DFT results

At the r2SCAN+D3(BJ) level, Ba$_2$Ca$_3$Bi$_2$O$_2$ (barium calcium bismuth oxide) (space group P$\bar{4}$m2) (remark: doubtful: it includes the strain energy of another functional's geometry) shows an alloy formation enthalpy from the P4/mmm parent compounds Ba$_5$Bi$_2$O$_2$ and Ca$_5$Bi$_2$O$_2$ of 74.60 meV atom⁻¹.